Computed values

isolated system of one neutral sodium atom and one neutral ruthenium atom, lowest unrestricted SCF solution located
functional: scalar-relativistic MP2
remark: unlike r2SCAN's
2M_S at R = 0.6 Å: 3
2M_S at R = 0.9 Å: 3

tungsten aluminum boride MAB phase, geometry optimized at the r²SCAN level, axis convention c < a < b
functional: r2SCAN + spin-orbit coupling
resistivity–mean free path product for transport along a, constant-λ approximation: 15.8 ×10⁻¹⁶ Ω m²
resistivity–mean free path product for transport along b, constant-λ approximation: 60.0 ×10⁻¹⁶ Ω m²
ρ₀λ product along c (constant mean free path approximation): 27.0 ×10⁻¹⁶ Ω m²
ρ$_{0λ}$ from the directionally averaged conductivity in the constant-mean-free-path approximation: 25.7 ×10⁻¹⁶ Ω m²